* metal-ferroelectric-metal stack of (111)-oriented Pca2_1 Hf0.5Zr0.5O2 and Pt(111) electrodes at zero bias, 6 cation planes thick, ordered alloy, fcc Pt strained to fit the film, abrupt single-domain model, polarization counted from cubic fluorite, with 1/2 O added for each outermost cation at its top interface, polarized away from the top interface, at the interface that the polarization points toward: r2SCAN+rVV10 (remark: not checked against measurements; an electrode reconstructed) 2D density of Zr(film)···Pt(electrode) close contacts 15.5 per nm², shortest Zr(film)–Pt(electrode) distance 2.87 Å, interatomic distance averaged over Zr(film)···Pt(electrode) contacts 3.35 Å